Crystal & System & Method & net μ$_{spin}$ per cell [μB] & Largest local spin magnetic moment μ$_{spin}$ [μB] \\
\hline
scheelite-type YVO$_{4}$ & Co at the vanadium position, 1/4 substitution & DFT (LDA) & 4 & 2.224 \\